Calculated properties

compound	space group	system	method	mean outward NN displacement Δr around the defect [Å]	displacement d_max of the most displaced host atom [Å]
W3MoSe5Te3	P3m1	neutral Se vacancy defect (Vac_Se) (site 2 of 5), 36-atom simulation cell	rev-vdW-DF2	0.023	0.106
HfZrSe4	P-3m1	neutral Se vacancy defect (Vac_Se) (site 1 of 4), 36-atom simulation cell	PBE+D3(BJ)	0.304	0.328
MgHgB4C4	P2/m	neutral B vacancy defect (Vac_B) (site 2 of 2), 40-atom simulation cell	DFT (PBE)	0.178	1.621
InAlN2	P3m1	neutral antisite In on the Al sublattice (In_Al), 36-atom simulation cell	DFT (PBEsol)	0.204	0.217
TiSnS3Te	P3m1	neutral Ti vacancy, 24-atom cell	PBE+D3(BJ)	-0.051	0.341
Ta4C3	R3m	neutral Ta vacancy defect (Vac_Ta) (site 1 of 4), 28-atom simulation cell	DFT (PBE)	0.037	0.088
Hf3WC4	R-3m	neutral C vacancy defect (Vac_C) (next to 6 Hf), 32-atom simulation cell	DFT (PBE)	0.065	0.083
Mg6Zn2BN	P4/mmm	neutral B vacancy, 40-atom cell	DFT (PBE)	-0.022	0.140
CrTaO4	Cmmm	neutral Cr vacancy defect (Vac_Cr), -3% biaxial strain in the (001) plane ({001} in the parent tetragonal cell), 24-atom supercell	DFT (PBE)	0.194	0.332
Sc4InN5	C2/m	neutral N vacancy defect (Vac_N) (next to 2 In and 4 Sc), 30-atom simulation cell	DFT (PBE)	0.050	0.139
In5AlSb6	Pmm2	neutral In vacancy defect (Vac_In) (site 3 of 3), 24-atom simulation cell	DFT (PBEsol)	-0.461	0.538
rhombohedral NiSe	-	neutral Se vacancy defect (Vac_Se), 30-atom simulation cell	DFT (PBEsol)	0.063	0.128
HfSnO4	Cmmm	neutral antisite Sn on the Hf sublattice (Sn_Hf), 24-atom simulation cell	DFT (PBEsol)	0.005	0.011
SnSi4C5	Imm2	neutral C vacancy defect (Vac_C) (next to 3 Si), 30-atom simulation cell	DFT (PBE)	-0.002	0.329
α-Ga4GeO8	C2/m	neutral O vacancy defect (Vac_O) (next to 1 Ga and 2 Ge), 26-atom simulation cell	DFT (PBEsol)	-0.106	0.324
ScPb2NbO6	Amm2	neutral O vacancy defect (Vac_O) (next to 2 Sc), 30-atom simulation cell	DFT (PBEsol)	0.101	0.169
Zn3SeTe2	P3m1	neutral Se-on-Te antisite (site 1 of 2), 24-atom cell	DFT (r2SCAN)	-0.122	0.153
La3Pt3Bi4	I-43d	neutral La vacancy defect (Vac_La), 40-atom simulation cell	DFT (r2SCAN)	-0.045	0.187
Ba3Mn2O8	R-3m	neutral O vacancy defect (Vac_O) (5-fold site), 26-atom simulation cell	DFT (r2SCAN)	0.850	0.851
Al2PAs	P3m1	neutral P vacancy defect (Vac_P), 36-atom simulation cell	DFT (PBEsol)	-0.223	0.563
Pb2SnS2Se	P3m1	neutral antisite S on the Pb sublattice (S_Pb) (next to 3 S and 3 Se), 24-atom simulation cell	DFT (PBE)	0.036	0.385
InGa5P5Sb	P3m1	neutral antisite P on the Ga sublattice (P_Ga) (site 4 of 5), 36-atom simulation cell	DFT (LDA)	0.045	0.130
TaSi4C5	P3m1	neutral Si vacancy defect (Vac_Si) (site 1 of 4), 40-atom simulation cell	DFT (PBEsol)	0.251	0.275
CoNiSi4	R-3m	neutral Co-on-Ni antisite, 24-atom cell	DFT (r2SCAN)	-0.027	0.028